First-principles data

r2SCAN shifted to the HSE06 gap predicts that SrLaS2F (space group P4/nmm) has a calculated onset above band gap of 1.74 eV, an onset of direct absorption at 10 per μm of 3.54 eV, a direct absorption at 589 nm of 0.45 per μm and an efficiency of an ideal solar cell 0.5 μm thick by direct absorption of 12.5 %.

r2SCAN+rVV10 shifted to the HSE06 gap gives AgFO2 (space group No. 4) a calculated onset above band gap of 0.02 eV, an onset of direct absorption at 10 per μm of 2.25 eV, a direct absorption at 589 nm of 4.0 per μm and an efficiency of an ideal solar cell 0.5 μm thick by direct absorption of 24.8 %.